ZnBeTe2 [Pmn21], Ho on Zn's site by hybrid DFT (HSE06) (remark: 4f levels left out) -> trap level Et − Ev (+/-) 1.72 eV, trap depth Ec − Et (+/-) 0.86 eV, trap level Et − Ev (-/2-) 2.51 eV, trap depth Ec − Et (-/2-) 0.06 eV